DFT results

HSE06+D3(BJ) predicts that monoclinic PtSe3TaTe in No. 8 (-3.6% biaxial strain in the (100) plane) has a mean atomic volume of 20.9 Å³ per atom.